DFT results

r2SCAN, against HSE06's band edges gives the point defect Nᵢ in Sn₅Zn₂Hg₃Cu₁₀S₂₀ (C2) a donor energy level below the bottom of the conduction band of 0.37 eV and a depth of the defect's deepest level from the nearer band edge of 0.37 eV.
r2SCAN, against HSE06's band edges gives a substitutional vanadium impurity at the Zr site in ZrO₂ (Pca2₁) a donor energy level below the bottom of the conduction band of 3.26 eV, an acceptor ionization energy of 2.79 eV and a depth of the defect's deepest level from the nearer band edge of 2.70 eV.
a hydrogen-like model (on r2SCAN's band mass) predicts that the point defect Gaᵢ in rutile SnO₂ (P4₂/mnm) (remark: a hydrogen-like estimate) has a donor energy level below the bottom of the conduction band of 0.03 eV and a depth of the defect's deepest level from the nearer band edge of 0.22 eV.
r2SCAN, against HSE06's band edges gives the point defect Mn_{Al} in AlBaBO₄ (Cm) a donor energy level below the bottom of the conduction band of 4.03 eV, an acceptor ionization energy of 3.02 eV and a depth of the defect's deepest level from the nearer band edge of 3.02 eV.
r2SCAN, against HSE06's band edges gives the point defect Co_{In} in orthorhombic InAgS₂ a donor energy level below the bottom of the conduction band of 1.43 eV, an acceptor ionization energy of 0.81 eV and a depth of the defect's deepest level from the nearer band edge of 0.80 eV.
r2SCAN, against HSE06's band edges predicts that the point defect Sᵢ in ZrMgO₃ (R3c) has a donor energy level below the bottom of the conduction band of 3.11 eV, an acceptor ionization energy of 3.60 eV and a depth of the defect's deepest level from the nearer band edge of 3.11 eV.
a hydrogen-like model (on r2SCAN's band mass) predicts that interstitial Be in N-Nb2O5 (C2/m) (remark: a hydrogen-like estimate) has a donor energy level below the bottom of the conduction band of 0.00 eV and a depth of the defect's deepest level from the nearer band edge of 0.01 eV.
a hydrogen-like model (on r2SCAN's band mass) gives interstitial Ag in Al2CTe (I-42d) (remark: a hydrogen-like estimate) a donor energy level below the bottom of the conduction band of 0.03 eV and a depth of the defect's deepest level from the nearer band edge of 0.03 eV.